Simulation summary

## the gas-phase reaction As(NEt2)3 + H2O → As(NEt2)2(OH) + HNEt2
transition-state theory on r2SCAN-D4//PBE0-D3(BJ) results
remark: not checked against measurements; the barrier from the reactants' complex may be much higher
log10 of the pseudo-first-order rate constant in s⁻¹ at 100 Pa of co-reactant and 200 °C: -4.5
log10 of the pseudo-first-order rate constant in s⁻¹ at 100 Pa of co-reactant and 300 °C: -3.4
log10 of the pseudo-first-order rate constant in s⁻¹ at 100 Pa of co-reactant and 400 °C: -2.6

## amorphous SiO2 with 4.1 OH per nm², N atom (in C7H20NSi, which has no bond to the surface; bonded to H, 2 C and Si; donating an H bond to O) of reacted SiMe3(NEt2) (turned into C7H20NSi (with H from the slab, with no bond to the surface)), coverage 0.69 per nm²
HSE06 ΔSCF on r2SCAN+rVV10 geometries results
remark: its lab check passed, but had no case like this; one small patch, and a learned potential made the glass; the surface is metastable, as it has a lower form; other products may be lower
BE(N 1s) relative to E_vac of the surface prior to adsorption (single-line experimental calibration): 406.02 eV